Formula, Symmetry, System, Method, Remark, Result
InGaZnO4, P2/m, "vacancy of O, with its cations ordered, on the O site with 1 Ga + 3 In neighbours at a mean 2.15 Å, net spin 0 μB at charge +2 and 1 μB at charge +1, in a metastable form at charge +1", DD-r2SCAN, "one charge is never the lowest (negative U); such barriers missed their lab check, and real ones can be far lower", "ΔE_b for hole capture, q = +1 (classical, from potential energy curves along the configuration coordinate) 1.40 eV"
(101)-oriented α-cristobalite SiO₂ with a single-silanol surface concentration of 4.9 × 10¹⁴ cm⁻², -, "C atom (in C4H12NOSi; bonded to 2 H, N and C; one of 2 alike) of the adsorbed product of the step O-SiH2(NEt2)* + N2O → O-SiH(NEt2)(OH)* + N2 (earlier: SiH2(NEt2)2 binds at O-H and loses NEt2 as HNEt2), adsorption density 0.61 nm⁻²", HSE06 ΔSCF on r2SCAN+rVV10 geometries, "its lab check passed, but had no case like this; the product may have lower forms", "C 1s BE (vs. E_vac of the adsorbate-free surface, one-point calibration to experiment) 291.02 eV"
baddeleyite-type hafnium oxide, -, "molybdenum interstitial (Moᵢ), spin-polarized, total moment 2 μB at charge state +4 and 1 μB at charge state +3", r2SCAN, the spin is unsure; an unsure charge correction; the host also self-traps holes; such energies were too low in their lab check, "vertical luminescence energy for valence-band hole capture, initial defect charge +3 0.51 eV; vertical excitation energy from the VBM to the defect level, initial charge state +4 2.08 eV"
clean Ru(0001), -, "bis(2,4-dimethylpentadienyl)ruthenium adsorbed on a full inhibitor layer of aniline (bound by aniline → C6H6N* + ½ H2; 1.9 per nm²), 1.57 nm² supercell", rev-vdW-DF2//r2SCAN+rVV10, not checked against measurements, "adsorption energy for molecular (undissociated) adsorption, negative if favorable -0.91 eV"